Compound & Symmetry & Case & Theory & Remark & Result \\
\hline
Al3 Ga1 Sb4 & Amm2, #38 & - & r2SCAN & - & theoretical largest spacing between adjacent energy levels near the Fermi level 0.814 eV; theoretical energy gap between occupied and unoccupied states 0.814 eV \\
AuAl8 & I4/mmm & (001) surface, 8.0 Å film & EAM (force field) & - & surface formation energy 0.93 J m⁻² \\
Pb4 S3 Se2 Sn1 & Imm2, #44 & - & SevenNet-l3i5 (machine-learned potential) & - & lowest zone-centre optic mode frequency (negative when imaginary) -113.1 cm⁻¹ \\
Al2 Ba1 Ge2 & I4/mmm, #139 & Sn-on-Ge substitution, on 1 of 10 sublattice sites & PBEsol & - & lattice constant a 4.302 Å; c-axis lattice parameter 12.49 Å; ⟨dNN⟩ (dopant site, 4-fold coordination) 2.758 Å; per-atom volume change ΔV/V0 1.754 % \\
Nb1 O7 Y3 & C222_1, #20 & neutral Nb vacancy defect, vs. pure elements, 44 atoms/cell & WC & doubtful: it includes the strain energy of another functional's geometry & formation enthalpy 15.93 eV \\
Co2 Ni2 Ru1 & C2/m, #12 & - & SevenNet-l3i5 (machine-learned potential) & without LO-TO splitting & ω_max(Γ) 276 cm⁻¹ \\
Al8 Co1 Cu2(001) & C2/m, #12 & film thickness 9.9 Å & HSEsol & - & density of states N(E) averaged over approximately EF ± 0.2 eV 0.206 states/eV per atom \\
YCuSe2 & P21/c & In substituting for Y, 1 in 8 & HISS & - & theoretical largest spacing between adjacent energy levels near the Fermi level 1.605 eV; theoretical energy gap between occupied and unoccupied states 1.605 eV \\
Ru2RhCo3 & P3m1 & (11-20) surface, 7.9 Å film & PBEsol & - & surface formation energy 3.05 J m⁻² \\
Ir1 O2 & P4_2/mnm, #136 & Cd-on-Ir substitution, on 1 of 8 sublattice sites & SCAN & - & density of states N(E) averaged over approximately EF ± 0.4 eV 0.508 states/eV per atom \\
Cd1 P1 Pd5 & P4/mmm, #123 & neutral Cd vacancy defect, vs. pure elements, 28 atoms/cell & SCAN+rVV10 & doubtful: it includes the strain energy of another functional's geometry & formation enthalpy 3.06 eV \\
Au1 In2 Pd8(110) & C2/m, #12 & film thickness 7.7 Å & PET-MAD-S 1.6 (machine-learned potential) & - & surface formation energy 1.57 J m⁻² \\
As1 Ba2 Ge1 Pd6(11-20) & R-3m, #166 & film thickness 13.3 Å & r2SCAN & - & density of states N(E) averaged over approximately EF ± 0.2 eV 0.283 states/eV per atom \\
Ba1 Sr4 Zn1 & P4/mmm, #123 & Al-on-Zn substitution, on 1 of 4 sublattice sites & r2SCAN & - & density of states N(E) averaged over approximately EF ± 0.4 eV 1.142 states/eV per atom \\
Al4 As4 Ga1 P1(100) & Imm2, #44 & film thickness 6.0 Å & r2SCAN & - & surface formation energy 0.92 J m⁻² \\
HfZr2TiN4 & C2/m & neutral Hf vacancy, 32-atom cell & r2SCAN+D3(BJ)-ATM & - & density of states N(E) averaged over approximately EF ± 0.4 eV 0.274 states/eV per atom \\